Simulation summary

Boltzmann equation in PET-MAD, on a structure that the potential relaxed and DFT didn't run on CoAlO3 (R-3), temperature: 300 finished: proportion of lattice thermal conductivity due to interband phonon tunnelling at 300 K (Boltzmann transport, machine-learned interatomic potential) = 0.70 %, 4-phonon scattering normalised by total scattering for heat-transporting modes at 300 K (phonon Boltzmann equation, MLFF) = 2.4 %, Λ at κ_cum/κ_L = 0.5 (MLP-based phonon BTE, 300 K) = 64.8 nm, κ_lat (a axis, 300 K, MLIP-BTE) = 36.12 W/mK, lattice contribution to the thermal conductivity along b at 300 K (Boltzmann transport, ML interatomic potential) = 36.12 W/mK, c-axis lattice thermal conductivity at 300 K from the Boltzmann transport equation with a machine-learned potential = 34.14 W/mK
Boltzmann equation in PET-MAD, on a structure that the potential relaxed and DFT didn't run on CuAl2Si2As5 (C2), temperature: 300 finished: proportion of lattice thermal conductivity due to interband phonon tunnelling at 300 K (Boltzmann transport, machine-learned interatomic potential) = 0.51 %, 4-phonon scattering normalised by total scattering for heat-transporting modes at 300 K (phonon Boltzmann equation, MLFF) = 9.6 %, Λ at κ_cum/κ_L = 0.5 (MLP-based phonon BTE, 300 K) = 275.9 nm, κ_lat (a axis, 300 K, MLIP-BTE) = 21.63 W/mK, lattice contribution to the thermal conductivity along b at 300 K (Boltzmann transport, ML interatomic potential) = 19.50 W/mK, c-axis lattice thermal conductivity at 300 K from the Boltzmann transport equation with a machine-learned potential = 21.86 W/mK
Boltzmann equation in PET-OMat, on a structure that the potential relaxed and DFT didn't run on Mg4VO5 (R-3m), temperature: 300 finished: proportion of lattice thermal conductivity due to interband phonon tunnelling at 300 K (Boltzmann transport, machine-learned interatomic potential) = 3.34 %, 4-phonon scattering normalised by total scattering for heat-transporting modes at 300 K (phonon Boltzmann equation, MLFF) = 10.7 %, Λ at κ_cum/κ_L = 0.5 (MLP-based phonon BTE, 300 K) = 16.7 nm, κ_lat (a axis, 300 K, MLIP-BTE) = 22.74 W/mK, lattice contribution to the thermal conductivity along b at 300 K (Boltzmann transport, ML interatomic potential) = 22.74 W/mK, c-axis lattice thermal conductivity at 300 K from the Boltzmann transport equation with a machine-learned potential = 15.58 W/mK
Boltzmann equation in PET-MAD, on a structure that the potential relaxed and DFT didn't run on LaNb3O6 (P-62m), temperature: 300 finished: proportion of lattice thermal conductivity due to interband phonon tunnelling at 300 K (Boltzmann transport, machine-learned interatomic potential) = 0.70 %, 4-phonon scattering normalised by total scattering for heat-transporting modes at 300 K (phonon Boltzmann equation, MLFF) = 2.8 %, Λ at κ_cum/κ_L = 0.5 (MLP-based phonon BTE, 300 K) = 42.0 nm, κ_lat (a axis, 300 K, MLIP-BTE) = 31.37 W/mK, lattice contribution to the thermal conductivity along b at 300 K (Boltzmann transport, ML interatomic potential) = 31.37 W/mK, c-axis lattice thermal conductivity at 300 K from the Boltzmann transport equation with a machine-learned potential = 11.58 W/mK